Ru$_{4}$PtNi (Cm, #8), Cm chemical order, 50% hetero-pairs by MACE-MPA-0 (machine-learned potential) => G$_{H}$ 145.5 GPa, VRH-averaged elastic modulus E 376.7 GPa, maximum zone-centre vibrational frequency of the computational cell 219.6 cm-1, energy relative to the ordered Amm2 structure -14.04 meV per atom, Poisson's ratio (Hill) 0.295, longitudinal wave velocity of the polycrystalline aggregate 6.122 km/s
Sc$_{3}$AsS (P2$_{1}$/m, #11) by PBEsol => atomic volume 20 Å3/atom